Simulation summary

When randomly distributed substitutional Ag on Cu sites in cubic copper in Fm-3m, cubic (25.0 for every 100 atomic sites of the perfect crystal) is calculated with PBEsol, the typical nearest-neighbour Ag–Ag separation is 2.68 Å, the typical separation of Ag from its nearest Cu neighbour is 2.57 Å and the typical nearest-neighbour Cu–Cu separation is 2.49 Å.